Calculated properties

[sX-LDA] lithium magnesium nitride(110) surface in #216, 8.8 Å thick: ionisation energy = 4.63 eV
[PET-OMat-S (machine-learned potential)] Cu2CdI4 in Fmm2: volume = 34.2 Å³/atom
[LDA] Au3 Pt4 Zn1 in #42 (remark: doubtful: it includes the strain energy of another functional's geometry): formation energy per atom = -0.07 eV per atom
[LDA] Pt4 Rh1, thin film exposing the (110) face, film thickness ~9 Å, {210}-oriented with respect to the parent cubic axes, Pd in place of the outermost Pt: work function φ = 5.27 eV